First-principles data

We ran r2SCAN on TaNi4Ga (#12) and found that its mean Bader basin volume (Ta) is 12.9 Å³, its mean Bader basin volume (Ni) is 11.9 Å³ and its mean Bader basin volume (Ga) is 12.0 Å³.
When Sr2Ir3O8 (#12) is calculated with r2SCAN, the bulk modulus is 129 GPa.
When MgTiRhIn (#216) is calculated with r2SCAN, the formation energy is -0.5 eV/atom.
We ran HSE06 on manganese molybdate (#82) and found that its calculated least direct gap is 4.42 eV.
When YMgPd (#189) is calculated with r2SCAN, the resistivity times mean free path along worst axis is 25.4 ×10⁻¹⁶ Ω m².
When TlBrF (#6) is calculated with r²SCAN+rVV10, the mean electron effective mass is 1.00 m_e.
When KPaPuS4 (Imma) is calculated with r²SCAN+rVV10, the electrons per atom (filled shells, Pu 5f) is 5.3, the band centre from the valence band top (filled shells, Pu 5f) is -1.28 eV, the electrons per atom (filled shells, S 3p) is 4.6 and the band centre from the valence band top (filled shells, S 3p) is -3.50 eV.
When TiFe3 (#123) is calculated with r2SCAN, the nearest neighbours (Fe–Fe) is 2.53 Å and the nearest neighbours (Ti–Fe) is 2.53 Å.
When Ti3ZnC (#12) is calculated with r2SCAN, the mean Bader basin volume (Ti) is 11.9 Å³, the mean Bader basin volume (Zn) is 20.8 Å³ and the mean Bader basin volume (C) is 13.7 Å³.
When cobalt metaphosphate (#15) is calculated with r²SCAN+U, the elastic constant (C44) is 53.6 GPa, the elastic constant (C55) is 52.3 GPa, the elastic constant (C66) is 48.0 GPa, the elastic constant (C15) is 5.6 GPa, the elastic constant (C25) is -4.9 GPa and the elastic constant (C35) is -26.4 GPa.
We ran r²SCAN+rVV10 on Tl4SrBr6 (R-3c) and found that its electrons per atom (filled shells, Tl 6s) is 2.0, its band centre from the valence band top (filled shells, Tl 6s) is -3.64 eV, its electrons per atom (filled shells, Tl 6p) is 0.8, its electrons per atom (filled shells, Br 4p) is 5.5 and its band centre from the valence band top (filled shells, Br 4p) is -1.58 eV.
When NbPd6Ga (P4/mmm) is calculated with r2SCAN, the volume is 15 Å³/atom.
When ScRh6Sn4 (#187) is calculated with r2SCAN, the nearest neighbours (Rh–Sn) is 2.57 Å and the nearest neighbours (Sc–Sn) is 3.20 Å.
When Y3Mg3RhCuGa (#174) is calculated with r2SCAN, the electrons per atom (filled shells, Y 4d) is 2.2, the band centre from the Fermi level (filled shells, Y 4d) is -1.82 eV, the electrons per atom (filled shells, Rh 4d) is 8.5, the band centre from the Fermi level (filled shells, Rh 4d) is -2.40 eV, the electrons per atom (filled shells, Cu 3d) is 9.8 and the band centre from the Fermi level (filled shells, Cu 3d) is -3.17 eV.
We ran r²SCAN+U on Cs2LiMo3F12 (R-3m) and found that its hole mass (in the ab plane) is 5.2 m_e and its hole mass (along c) is 31 m_e.
When PbRe2O6 (#166) is calculated with r2SCAN, the net magnetic moment is 0.0 μB/atom.
We ran r2SCAN on Ra2CaRuO6 (#225) and found that its states at the Fermi level is 0.54 per eV per atom.
When InPS4 (I-4) is calculated with r²SCAN shifted to the HSE06 gap, the refractive index at long wavelengths is 2.30, the electronic permittivity is 5.30, the refractive index at 589 nm is 2.42, the birefringence at long wavelengths is 0.057, the birefringence at 589 nm is 0.049 and the Abbe number is 15. In the lab, it shows a refractive index of 2.3495 (at 643.8 nm, in the basal plane).
We ran r2SCAN on Nb2IrB2 (#127) and found that its mean Bader basin volume (Nb) is 12.0 Å³, its mean Bader basin volume (Ir) is 17.9 Å³ and its mean Bader basin volume (B) is 9.1 Å³.
When Nb2Ge (#140) is calculated with r2SCAN, the mean Bader basin volume (Nb) is 16.7 Å³ and the mean Bader basin volume (Ge) is 17.7 Å³.
We ran r²SCAN+rVV10 on CsLa2CuSe3S (#63) and found that its mean Bader charge (Cs) is 0.78 e, its mean Bader charge (La) is 1.84 e, its mean Bader charge (Cu) is 0.40 e, its mean Bader charge (Se) is -1.23 e and its mean Bader charge (S) is -1.18 e.
When YFe2CmO6 (#26) is calculated with r²SCAN+U, the distance to the next valence band of its spin is 0.01 eV.
When Sr3Y2O6 (#139) is calculated with r2SCAN, the volume is 17 Å³/atom.
We ran r²SCAN+rVV10 on KPb2InBr6 (R3) and found that its distance to the next valence band is 0.44 eV.
When Mg4WRh5 (#123) is calculated with r2SCAN, the mean Bader charge (Mg) is 1.58 e, the mean Bader charge (W) is 0.84 e and the mean Bader charge (Rh) is -1.44 e.
We ran r²SCAN shifted to the HSE06 gap on AlThSbO6 (#149) and found that its onset of direct absorption at 1 per μm is 6.03 eV, its calculated onset above band gap is 0.38 eV, its onset of direct absorption at 10 per μm is 6.56 eV, its direct absorption at 589 nm is 0.00 per μm and its efficiency of an ideal solar cell 0.5 μm thick by direct absorption is 0.0 %.
When CaIr4Zn8 (I4/mmm) is calculated with r2SCAN, the electrons per atom (filled shells, Ir 5d) is 8.6, the band centre from the Fermi level (filled shells, Ir 5d) is -2.68 eV, the electrons per atom (filled shells, Zn 3d) is 10 and the band centre from the Fermi level (filled shells, Zn 3d) is -7.41 eV.
When Sc2Pd3Sn2 (#160) is calculated with r2SCAN, the states at Fermi level with spin-orbit coupling is 0.67 per eV per atom.
When PdPt5Ga2 (#55) is calculated with r2SCAN, the electrons per atom (filled shells, Ga 4p) is 2.1 and the band centre from the Fermi level (filled shells, Ga 4p) is -4.75 eV.
When Sc3Al3C2O5 (#194) is calculated with r2SCAN, the bulk modulus is 195 GPa.
We ran r2SCAN on MgCrIr4Ga2 (#123) and found that its resistivity times mean free path along worst axis is 122 ×10⁻¹⁶ Ω m².
We ran r²SCAN+rVV10 on BaPa2S6 (P-31m) and found that its mean electron effective mass is 8.10 m_e.